Simulation summary

rev-vdW-DF2 gives the ZrS2 (top)/GaSe (bottom) bilayer with antiparallel orientation and AbbA BaC stacking (bottom-up stacking notation, uppercase anions, strained into a commensurate 1×1 cell) (remark: not checked against measurements; sensitive to the choice of valence shells) a vertical distance between the nearest atomic planes of adjacent layers of 3.141 Å.
rev-vdW-DF2 gives a parallel bilayer of MoS2 in AbA BcB stacking (at -4% biaxial strain, sites lettered from the bottom, anions in capitals) (remark: not checked against measurements; sensitive to the choice of valence shells) a vertical distance between the nearest atomic planes of adjacent layers of 3.091 Å.